{"formula": "Mn4Cu3Ga", "sg": "P4/mmm", "xc": "DFT-r2SCAN", "maximum local moment m_max [μB]": 3.75, "lowest energy among non-FM spin configurations, referenced to FM [meV per magnetic atom]": -266}
{"formula": "Cr2UO6", "sg": "P-31m", "case": "(10-11) surface", "xc": "DFT-r2SCAN", "IP [eV]": 5.32}
{"formula": "CrTiO4", "sg": "Cmmm", "xc": "DFT-r2SCAN", "magnetization M [μ_B/atom]": 0.33}
{"formula": "NaLiB4O7", "sg": "Fdd2", "xc": "DFT-r2SCAN", "V/N [Å^3/atom]": 9.2}
{"formula": "Mn3In5O12", "sg": "P-6m2", "xc": "DFT-r2SCAN", "heat of formation [eV atom⁻¹]": -1.91}
{"formula": "CaGe2Bi2", "sg": "P-1", "xc": "DFT-r2SCAN", "V/N [Å^3/atom]": 28.4}
{"formula": "Mn4AlGe", "sg": "Amm2", "xc": "DFT-r2SCAN", "bulk modulus [GPa]": 93}
{"formula": "PtIn2GeS5", "sg": "P-1", "xc": "r2SCAN+rVV10", "density [g/cm3]": 5.65, "decomposition energy (negative if stable) [meV per atom]": 155, "cohesive energy E_c [eV atom⁻¹]": 3.95}